| Formula | Space group | Functional | E_form [eV/atom] | expt. |
|---|---|---|---|---|
| LuSc2ReC4 | Immm | DFT-r2SCAN | -0.46 | - |
| antimony(III) sulfide | P21/m, no. 11 | r2SCAN+rVV10 | -0.27 | Sb2S3 (Pnma): formation enthalpy -36 kcal/mol, or -0.312 eV/atom (298 K) |
| rock salt manganese mononitride | Fm-3m, no. 225 | DFT-r2SCAN | -0.59 | - |
| cobaltous oxide | P63mc, no. 186 | r2SCAN+U | -1.23 | CoO (cubic, Fm-3m): formation enthalpy -239.3 kJ/mol, or -1.24 eV/atom (298 K) |
| Be2BrCl3 | Pmn21, no. 31 | DFT-HSE06 | -1.45 | - |
| PtMn2O6 | P42/mnm, no. 136 | DFT-r2SCAN | -1.54 | - |
| Ni20B6As3 | Fm-3m, no. 225 | DFT-r2SCAN | -0.21 | - |
| Cs2NaCl | I41/amd | r2SCAN+rVV10 | -0.99 | - |
| GaIrLi2 | R-3m, no. 166 | DFT-r2SCAN | -0.38 | - |
| VFeRb2O5 | P21, no. 4 | DFT-HSE06 | -2.16 | - |
| InIrLa | P-62m, no. 189 | DFT-r2SCAN | -0.77 | - |
| KNa3TeO5 | C2/m | r2SCAN+rVV10 | -1.69 | - |